DFT results

r²SCAN+rVV10 predicts that TiAlN2(001) [rock salt (100)]/MgO(100) (remark: this method failed a lab check: work of separation) has a W_sep of 2.99 J m⁻².
r2SCAN meta-GGA gives Y3Si5/AlP(001) an interfacial energy γ of 0.286 J m⁻².
r²SCAN+rVV10 predicts that the β-YF3-structured YF3(001)–Ta(110) interface (remark: this method failed a lab check: a work of adhesion's change between two substrates) has a W_sep of 1.12 J m⁻², a metal–substrate work of adhesion Wa (not exceeding 2σ_metal) of 1.12 J m⁻² and a θc of 128 deg.
r²SCAN+rVV10 with HSE06 band edges gives TiAl3(001) on top of ZnRh2O4(100) (remark: this method failed a lab check: a barrier's change between two metals on one substrate) an n-SBH of 1.34 eV and a p-SBH of 1.59 eV.
r²SCAN+rVV10 predicts that KMgF3(100)/ThO2(111), fit 3 has a W_sep of 0.765 J m⁻², a minimum interfacial distance of 2.03 Å and an interface dipole (ID) of -0.0716 eV.
r²SCAN+rVV10 predicts that KF(100)/K2HgO2(001) has a W_sep of 0.636 J m⁻², a minimum interfacial distance of 2.54 Å and an interface dipole (ID) of 0.986 eV.
r2SCAN meta-GGA gives ScRh4Si2 (211) in Pnma an E_surf of 2.13 J m⁻².
r²SCAN+rVV10 with HSE06 band edges predicts that TiAlN2(001) [rock salt (100)] on top of KZnF3(110), fit 3 (remark: this method failed a lab check: a barrier's change between two metals on one substrate) has an n-SBH of 1.89 eV and a p-SBH of 4.49 eV.
r2SCAN meta-GGA predicts that YPd2O4 in I41/a has a shear elastic modulus of 66 GPa and a Young's modulus of 177 GPa.
r²SCAN+rVV10 with HSE06 band edges gives MgO(100) on a BeS(100) substrate a valence band offset ΔEv (positive if lower in BeS) of -2.15 eV and a conduction band offset ΔEc (positive if lower in BeS) of 0.468 eV.
r²SCAN+rVV10 with HSE06 band edges predicts that RbI(100) on a RbTmO2(10-14) substrate, fit 2 (remark: 4f levels left out) has a valence band offset ΔEv (positive if lower in RbTmO2) of -0.659 eV and a conduction band offset ΔEc (positive if lower in RbTmO2) of -1.17 eV.
r2SCAN meta-GGA gives Tl3Sr2YO8 in Pmc21 a volume per atom of 14.6 Å³/atom.